## ScNi2 (Fd-3m)
r²SCAN results
smallest nickel–nickel separation d_min: 2.42 Å
NN Sc–Ni separation: 2.84 Å